DFT results

- LaW2N3 (space group I4/mmm): r2SCAN meta-GGA net magnetization 0.0 μB/atom
- V3NiSb5 (space group Pmma): r²SCAN+rVV10 net magnetization 0.0 μB/atom
- cobalt aluminum silicide Co₂AlSi₂ (space group P3̄m1): r2SCAN meta-GGA net magnetization 0.0 μB/atom
- Sc₆MnNi intermetallic (space group Fm3̄m): r2SCAN meta-GGA net magnetization 0.1 μB/atom
- Co2VO5 (space group C2/m): r²SCAN+U net magnetization 0.9 μB/atom
- Pd5Se (space group C2/m): r2SCAN meta-GGA net magnetization 0.0 μB/atom
- alpha-TeO2 (space group P41212): r2SCAN meta-GGA net magnetization 0.0 μB/atom
- SrRuO5 (space group P6422): r²SCAN+U (remark: the magnetic order is undecided) net magnetization 0.0 μB/atom
- Sr2VO4F (space group Pna21): r2SCAN meta-GGA net magnetization 0.0 μB/atom
- chromium vanadium oxide CrV₂O₆ (space group P2₁): r²SCAN+U (remark: the magnetic order is undecided) net magnetization 0.4 μB/atom
- Mn2Co3 (space group R-3m): r2SCAN meta-GGA net magnetization 2.5 μB/atom
- iron gallium telluride FeGa₂Te₅ (space group Pmn2₁): r²SCAN+rVV10 net magnetization 0.0 μB/atom
- Sr₃MgGeP₄ (space group P4̄2m): r2SCAN meta-GGA net magnetization 0.0 μB/atom
- aluminum zirconium sulfide Al₂ZrS₅ (space group I4₁/amd): r²SCAN+rVV10 net magnetization 0.0 μB/atom
- silver rhodium hafnium oxide Ag₂RhHfO₅ (space group P2₁): r2SCAN meta-GGA (remark: the magnetic order is undecided) net magnetization 0.0 μB/atom
- Pd2SeS (space group P-4): r²SCAN+rVV10 net magnetization 0.0 μB/atom